Simulation summary

When a defect pair of indium-site molybdenum and indium-site silicon in bixbyite indium oxide (space group #206) (charge +2, spin 1, on the In site with 6 O at a mean 2.19 Å and the In site with 6 O at a mean 2.19 Å, about C1 symmetry, nucleus: In with 6 O at 2.13 to 2.29 Å, 3.34 Å from the atom with the most spin) is calculated with PBEsol on HSE06 geometries, the ¹¹⁵In nuclear quadrupole coupling constant is 118 MHz and the atomic spin population (Voronoi partitioning) is 0.019 electrons.